| compound | symmetry | theory | reflectance at 450 nm [%] | reflectance at 550 nm [%] | reflectance at 633 nm [%] | reflectance at 650 nm [%] |
|---|---|---|---|---|---|---|
| Ni2RuRh5 | I4/mmm | r²SCAN | 73 | 76 | 77 | 78 |